Calculated properties

* Co₄Pd (I4/mmm), -0.75% (100) biaxial strain: MEAM (force field) volume 11.7 Å³/atom